First-principles data

Calculations on the MoBr$_3$/Mo(321) adsorption system with RPBE//rev-vdW-DF2 (remark: the same calculation in rev-vdW-DF2 missed its lab check on binding energies; some starts fell apart, so it may be short-lived) yield a ΔG$_{ads}$ (harmonic approximation, 200 °C, 10 Pa) of -2.65 eV, a ΔG$_{ads}$ (harmonic approximation, 300 °C, 10 Pa) of -2.36 eV and a ΔG$_{ads}$ (harmonic approximation, 400 °C, 10 Pa) of -2.07 eV.

With optB88-vdW//rev-vdW-DF2, we obtain for the N$_2$H$_4$/Ru(10$\bar{1}$5) adsorption system (remark: the same calculation in rev-vdW-DF2 missed its lab check on binding energies) a ΔG$_{ads}$ (harmonic approximation, 200 °C, 10 Pa) of -0.73 eV, a ΔG$_{ads}$ (harmonic approximation, 300 °C, 10 Pa) of -0.48 eV and a ΔG$_{ads}$ (harmonic approximation, 400 °C, 10 Pa) of -0.23 eV.

Calculations on MoI4 adsorbed on Mo/Si-terminated tetragonal MoSi2(110) with rev-vdW-DF2 (remark: this method missed its lab check on binding energies) yield a ΔG$_{ads}$ (harmonic approximation, 200 °C, 10 Pa) of -4.54 eV, a ΔG$_{ads}$ (harmonic approximation, 300 °C, 10 Pa) of -4.24 eV and a ΔG$_{ads}$ (harmonic approximation, 400 °C, 10 Pa) of -3.93 eV.